tetragonal Sr2Pt4AlSi3 (P-4m2) by r2SCAN => interband ε2 (3 eV) 8.4, interband ε2 (5 eV) 5.3